Calculated properties

Q: What does r2SCAN give for fluorite-type PtAl2 in Fm-3m?
A: The density of states within about 0.4 eV of the Fermi level is 0.377 states/eV per atom, the shear modulus (Hill average) is 44.33 GPa, the Young's modulus (Hill average) is 120.4 GPa, the elastic constant C11 is 191.4 GPa, the elastic constant C12 is 117.1 GPa and the elastic constant C44 is 49.89 GPa.

Task: estimate the vdW-DF2 result for HfZrTi2Te8 in P21/m (2 + 2 superlattice) (remark: doubtful: the k-mesh, or the interpolation on it, may be too coarse).
Answer: density of states within about 0.4 eV of the Fermi level 0.471 states/eV per atom

Task: estimate the HISS result for L12 Ni₃Mn.
Answer: density of states within about 0.4 eV of the Fermi level 0.259 states/eV per atom, spin polarisation near the Fermi level -28.12 % and largest spin moment on one atom 3.962 μB
Measurements on it find an ordered moment of 3.18 μB (Cu3Au type, ordered, for Mn, 298 K, neutron diffraction).

Q: What does SOGGA give for SrFeCoP2 in I-4m2?
A: The density of states within about 0.4 eV of the Fermi level is 0.509 states/eV per atom.

Task: estimate the MVS result for tetragonal MnCo₂Al₄ in P4/mmm (remark: not the ground state).
Answer: density of states within about 0.4 eV of the Fermi level 0.507 states/eV per atom, spin polarisation near the Fermi level 7.51 % and largest spin moment on one atom 3.116 μB

Task: estimate the r2SCAN result for orthorhombic Ba₂Au₂GaSn in Pmc2₁ ((1,1) superlattice).
Answer: density of states within about 0.4 eV of the Fermi level 0.564 states/eV per atom

Q: What does r2SCAN give for orthorhombic RuAl₂ in Pnma?
A: The density of states within about 0.4 eV of the Fermi level is 0.361 states/eV per atom.

Q: What does HSE06+D3(BJ) give for trigonal TaPtSe₃Te in P3m1?
A: The density of states within about 0.4 eV of the Fermi level is 0.281 states/eV per atom.

Task: estimate the PBEsol result for monoclinic CrIrNi in P2₁/m.
Answer: density of states within about 0.4 eV of the Fermi level 0.877 states/eV per atom

Task: estimate the rev-vdW-DF2 result for monoclinic ZrTa₂MoS₈ in Cm.
Answer: density of states within about 0.4 eV of the Fermi level 0.529 states/eV per atom

Task: estimate the MS-PBEl result for HfRh in Pm-3m.
Answer: density of states within about 0.4 eV of the Fermi level 0.909 states/eV per atom

Task: estimate the PBEsol result for Li2YAg in F-43m.
Answer: density of states within about 0.4 eV of the Fermi level 0.940 states/eV per atom

Q: What does MS-B86bl give for tetragonal CdHgS₂ in P4/mmm ((3,3) superlattice)?
A: The density of states within about 0.4 eV of the Fermi level is 0.310 states/eV per atom.

Task: estimate the PBEsol result for tetragonal Ir₂CoNi in I4̄m2.
Answer: density of states within about 0.4 eV of the Fermi level 1.321 states/eV per atom, shear modulus (Hill average) 174.0 GPa, Young's modulus (Hill average) 443.3 GPa, elastic constant C11 468.6 GPa, elastic constant C12 257.8 GPa and elastic constant C13 238.2 GPa

Q: What does PBEsol give for TaCo2 in Fd-3m?
A: The density of states within about 0.4 eV of the Fermi level is 1.400 states/eV per atom, the spin polarisation near the Fermi level is -9.58 % and the largest spin moment on one atom is 0.282 μB.

Task: estimate the BEEF-vdW result for monoclinic Zr₄Pt₄SiGe₃ in Pm.
Answer: density of states within about 0.4 eV of the Fermi level 0.300 states/eV per atom

Task: estimate the PBEsol+SOC result for Sc4Co3Ga in P4/mmm.
Answer: density of states within about 0.4 eV of the Fermi level 0.542 states/eV per atom, largest spin moment on one atom 0.501 μB and largest orbital moment on one atom, in size 0.025 μB

Q: What does r2SCAN give for rhombohedral Mg₄Co₂Zn₃Cd₃ in R3̄m ((1,1) superlattice)?
A: The density of states within about 0.4 eV of the Fermi level is 0.432 states/eV per atom, the spin polarisation near the Fermi level is -46.72 % and the largest spin moment on one atom is 1.770 μB.

Q: What does LDA+SOC give for Y4CdPdAg2 in P4/mmm (1 + 1 superlattice)?
A: The density of states within about 0.4 eV of the Fermi level is 0.764 states/eV per atom.

Task: estimate the SCAN result for orthorhombic nickel monocarbide in Cmcm.
Answer: density of states within about 0.4 eV of the Fermi level 0.509 states/eV per atom

Q: What does PBEsol give for orthorhombic Nb₂NiPt in Pmm2 ((3,3) superlattice)?
A: The density of states within about 0.4 eV of the Fermi level is 0.897 states/eV per atom.

Task: estimate the HSE06 result for HfNbCS in P-6m2.
Answer: density of states within about 0.4 eV of the Fermi level 0.268 states/eV per atom

Q: What does LDA give for orthorhombic AuCuCoSn in Pmmm?
A: The density of states within about 0.4 eV of the Fermi level is 0.665 states/eV per atom.

Task: estimate the PBEsol+SOC result for hexagonal titanium(II) selenide in P6̄m2.
Answer: density of states within about 0.4 eV of the Fermi level 0.409 states/eV per atom

Task: estimate the HSE06 result for Ti6AlSn in P-3m1 (2 + 2 superlattice).
Answer: density of states within about 0.4 eV of the Fermi level 0.605 states/eV per atom

Q: What does r2SCAN give for orthorhombic VWC₂ in Imm2?
A: The density of states within about 0.4 eV of the Fermi level is 0.643 states/eV per atom.

Task: estimate the PBEsol result for trigonal YHf₂N₃ in P3̄m1.
Answer: density of states within about 0.4 eV of the Fermi level 0.248 states/eV per atom

Q: What does r2SCAN give for tetragonal CaLaSe₂ in P4/mmm?
A: The density of states within about 0.4 eV of the Fermi level is 0.359 states/eV per atom.

Task: estimate the HSE06 result for orthorhombic BaPt₂CuAgAu in Pma2 ((2,2) superlattice).
Answer: density of states within about 0.4 eV of the Fermi level 0.229 states/eV per atom

Q: What does r2SCAN give for Ni4SnBiSb2 in Pmm2 (2 + 2 superlattice)?
A: The density of states within about 0.4 eV of the Fermi level is 0.517 states/eV per atom.

Q: What does PBEsol give for Cr2Co2SiGe in P-3m1 (4 + 4 superlattice)?
A: The density of states within about 0.4 eV of the Fermi level is 1.086 states/eV per atom, the spin polarisation near the Fermi level is 24.70 % and the largest spin moment on one atom is 1.695 μB.

Task: estimate the WC result for trigonal YCu₃As₂ in P3̄m1.
Answer: density of states within about 0.4 eV of the Fermi level 0.112 states/eV per atom